With MS-B86bl, we obtain for CaMg2Se3 (Immm) an electron effective mass of 0.19 m_e.
With DFT (PBEsol), we obtain for CsAuTe3 (C2/c, No. 15) (remark: doubtful: the gap is so narrow that the bands may be inverted) an electron effective mass of 0.14 m_e.
With r2SCAN meta-GGA, we obtain for Rb2K2BeP2 (R3m, No. 160) an electron effective mass of 0.32 m_e.
With revTPSS, we obtain for BAl4As5 (I-4, No. 82) an electron effective mass of 0.31 m_e.
Calculations on Na2ScO6I (R-3) with DFT (PBEsol) yield an electron effective mass of 0.73 m_e.
With r2SCAN meta-GGA, we obtain for MgAl2Se4 (P-42m) an electron effective mass of 0.23 m_e.
Calculations on GaAlSTe2 (Cc) with AK13 yield an electron effective mass of 0.87 m_e.
Calculations on AlGa3SbAs3 (Pm) with r2SCAN meta-GGA yield an electron effective mass of 0.10 m_e.
With DFT (PBEsol), we obtain for Na4BaAs2 (R-3m, No. 166) an electron effective mass of 0.08 m_e.
Calculations on Ba4SbTe2Cl (I4/mmm, No. 139) with r2SCAN+D4 (remark: doubtful) yield an electron effective mass of 0.39 m_e.
With GAM, we obtain for Cs2SnCl3Br (I4mm, No. 107) an electron effective mass of 0.30 m_e.
Calculations on Al4PAs2Sb (R3m) with DFT-LDA yield an electron effective mass of 0.32 m_e.